DFT results

Crystal  Symmetry  System  Functional  Remark  Result
HfZrO4  Pc  Pt on Hf's site, polar orthorhombic phase, Hf and Zr in alternate (001) planes, charge -4, atom: Hf with 7 O at 2.10 to 2.38 Å and 1 Pt at 2.61 Å, 2.6 Å from the defect  r2SCAN ΔSCF  such values missed their lab check, which had only other elements; the frozen core may make Hf's shifts 10 to 20% too large  core-level Hf 4f binding-energy shift (relative to the perfect crystal) -0.87 eV; initial-state part of the Hf 4f shift (relative to the perfect crystal) -0.64 eV; final-state (screening) part of the Hf 4f shift (relative to the perfect crystal) -0.23 eV
interstitial O in amorphous In-Ga-Zn oxide (In:Ga:Zn = 1:3:2)  -  Fermi level at the conduction band minimum, against ½O2  r2SCAN  a learned potential made the glass; not checked against measurements, and a related check on crystals missed  standard deviation over sites of the formation energy (charge -2) 0.41 eV
cubic SrTiO3:Si (Pm-3m) with Si_Ti on 3.7% of Ti sites, 6.2×10²⁰ cm⁻³  -  periodically repeated neutral dopants, lattice constants fixed at the undoped r2SCAN values, no SOC  r2SCAN  the same calculation in HSE06 missed its lab check  theoretical change in the band gap on doping (between the host-like band edges) -0.023 eV
wurtzite Al0.67Sc0.33N(0001) thin-film capacitor with its top and bottom Al(111) electrodes shorted together  -  8 cation planes thick, ordered alloy with zigzag chains of the rarer cation, fcc Al strained to fit the film, abrupt single-domain model, polarized from bottom to top, with one N moved from the film's outermost layer into the electrode at the bottom interface, one per 55 Å², neutral cell, planes counted from the interface that the polarization points away from  r2SCAN+rVV10  not checked against measurements; an electrode reconstructed  density of states at the Fermi level in cation plane 1 0.047 per eV per cation; density of states at the Fermi level in cation plane 2 0.0041 per eV per cation; density of states at the Fermi level in cation plane 3 0.00058 per eV per cation; density of states at the Fermi level in cation plane 4 0.00010 per eV per cation; density of states at the Fermi level in cation plane 5 0.00015 per eV per cation; density of states at the Fermi level in cation plane 6 0.00058 per eV per cation
amorphous In-Ga-Zn oxide (In:Ga:Zn = 2:3:1)  -  O atom (bonded to 1 In and 2 Ga; 2.41 Å from the defect) at an O vacancy (charge +2; the missing O was bonded to 2 In and 2 Ga; nearest metals Ga at 2.1 Å, In at 2.3 Å, Ga at 2.4 Å, In at 2.7 Å and Ga at 3.3 Å)  r2SCAN  not checked against measurements; a learned potential made the glass; without the cell's charged background, about 0.2 eV higher per unit of positive charge; with the core hole its sign may differ  initial-state O 1s binding-energy shift (relative to its element's mean in the defect-free film) 0.31 eV; initial-state O 1s binding-energy shift (relative to the same atom without the defect) 0.27 eV
fluorinated monoclinic HfO2(-111), with 18.3 F per nm²  -  one impact of a neutral 25 eV Ar atom, incident at 55° from the normal, on a line that passes 1.61 Å from F 1.2 Å above the top and 1.79 Å from F 0.3 Å above the top, slab at 0 K  r2SCAN molecular dynamics  one trajectory, not a mean  greatest recoil energy of any of the slab's F atoms 9.17 eV
O vacancy near the nitrided SiO2/4H-SiC interface (polar faces)  -  0.6 Å into the amorphous SiO2 from interface 2, the C face, (000-1), of 4H-SiC against nitrided SiO2, total charge 0, reaction: Si-C + H2 → Si-H + H-C  RPBE  one path at one site in one model; may include a change elsewhere in the stack; the reactants have a lower arrangement; not checked against measurements  forward barrier 1.97 eV; reaction energy (final less initial state) -0.25 eV
wurtzite Al0.67Sc0.33N(0001) thin-film capacitor with its top and bottom Mo(110) electrodes shorted together  -  8 cation planes thick, ordered alloy with zigzag chains of the rarer cation, bcc Mo strained to fit the film, abrupt single-domain model, with Nb in place of the metal of the electrode's first plane at its top interface, polarized away from the top interface, planes counted from the interface that the polarization points away from  r2SCAN+rVV10  not checked against measurements  mean cation Bader charge in cation plane 7 2.22 e; mean cation Bader charge in cation plane 8 2.03 e
cubic diamond (C)  -  substitutional cobalt atom (Co_C), charge 0, spin 1/2, about C2v symmetry, nucleus: C with 4 C at 1.53 to 1.55 Å, 3.84 Å from the atom with the most spin, mean of 4 alike  HSE06  -  principal ¹³C hyperfine value (smallest in size) 6.51 MHz; principal ¹³C hyperfine value (middle in size) 6.73 MHz; principal ¹³C hyperfine value (largest in size) 9.86 MHz; core-polarization part of the isotropic ¹³C hyperfine coupling -0.87 MHz
amorphous As2Se3  -  reaction Se-Se + H2 → Se-H + H-Se of one molecule with one Se-Se bond, at one 2.37 Å bond picked as typical, with the attacked Se bonded to 1 Se and 1 As, and the leaving Se to 1 Se and 1 As at an angle of 101° to the bond  r2SCAN+rVV10  this method missed its lab check on reaction energies; a learned potential made the glass  reaction energy (from the free gas and the empty glass, negative if favourable) 0.10 eV
hydroxyl-covered anatase TiO2(001) with a terminal OH density of 4.7 × 10¹⁴ cm⁻²  -  Ti atom (in C2H7O3Ti; bonded to 3 O, and to 2 O of the surface) of the adsorbed product of the step O-Ti(OMe)3* + H2O → O-Ti(OH)(OMe)2* + MeOH (earlier: Ti(OMe)4 monomer binds at O-H and loses OMe as MeOH), areal coverage of 0.78 per square nanometer  r2SCAN ΔSCF on r2SCAN+rVV10 geometries  its lab check passed, but had no case like this; the real surface's full reconstruction is left out; the product may have lower forms; less sure for a transition metal in a compound  core-level Ti 2p3/2 binding-energy shift (relative to the substrate's own line) -0.41 eV; initial-state part of the Ti 2p3/2 shift (relative to the substrate's own line) -1.00 eV; final-state (screening) part of the Ti 2p3/2 shift (relative to the substrate's own line) 0.59 eV
VP2  C2/m  r2SCAN structure, axes b < c < a  HSE06 + Boltzmann transport with a constant mean free path  not checked against measurements; its Fermi surface is small, so slight doping could change this greatly  transverse orbital magnetoresistance Δρ/ρ (averaged over three axes, with field times mean free path at 100 T nm) 5.4 %; transverse orbital magnetoresistance Δρ/ρ (averaged over three axes, with field times mean free path at 1000 T nm) 130 %; longitudinal orbital magnetoresistance Δρ/ρ (averaged over three axes, with field times mean free path at 100 T nm) 2.0 %; longitudinal orbital magnetoresistance Δρ/ρ (averaged over three axes, with field times mean free path at 1000 T nm) 22 %